Computed values

Cu2ZnSnSe3Te in Cm, +1.2% isotropic strain within the (001) plane
functional: DFT-PBEsol
density of states N(E) averaged over approximately E_F ± 0.2 eV: 0.086 states/eV per atom
strain-induced change in total energy: 1.412 meV per atom
average in-plane stress (tensile positive): 0.770 GPa

GaAl4N2As3 in R3m, +1.5% biaxial strain in the (0001) plane, other dimensions held
functional: DFT-PBEsol
density of states N(E) averaged over approximately E_F ± 0.2 eV: 0.063 states/eV per atom
strain-induced change in total energy: 4.835 meV per atom
average in-plane stress (tensile positive): 2.893 GPa